r2SCAN gives B2 TiCo (300 K) a frequency ω at which the normalized cumulative κ_L reaches 50% of 163 cm-1 and a frequency ω at which the normalized cumulative κ_L reaches 90% of 249 cm-1.

r²SCAN+rVV10 gives HgCd₄Te₅ (R3m) (300 K) a frequency ω at which the normalized cumulative κ_L reaches 50% of 29 cm-1 and a frequency ω at which the normalized cumulative κ_L reaches 90% of 72 cm-1.

r2SCAN predicts that Ca4SeS3 (P2/c) (at 300 K) has a frequency ω at which the normalized cumulative κ_L reaches 50% of 69 cm-1 and a frequency ω at which the normalized cumulative κ_L reaches 90% of 170 cm-1.

r2SCAN gives ZnV2O6 (P-1) (at 300 K) a frequency ω at which the normalized cumulative κ_L reaches 50% of 63 cm-1 and a frequency ω at which the normalized cumulative κ_L reaches 90% of 262 cm-1.

r2SCAN gives V₇S₈ (P-1) (300 K) a frequency ω at which the normalized cumulative κ_L reaches 50% of 77 cm-1 and a frequency ω at which the normalized cumulative κ_L reaches 90% of 143 cm-1.

r2SCAN predicts that Ba₅Re₃O₁₅Cl (P6₃cm) (300 K) has a frequency ω at which the normalized cumulative κ_L reaches 50% of 31 cm-1 and a frequency ω at which the normalized cumulative κ_L reaches 90% of 210 cm-1.

r2SCAN gives Sr₆Cr₉O₂S₂₂ (R-3) (300 K) a frequency ω at which the normalized cumulative κ_L reaches 50% of 36 cm-1 and a frequency ω at which the normalized cumulative κ_L reaches 90% of 114 cm-1.

r2SCAN predicts that AuP (Imma) (300 K) has a frequency ω at which the normalized cumulative κ_L reaches 50% of 38 cm-1 and a frequency ω at which the normalized cumulative κ_L reaches 90% of 181 cm-1.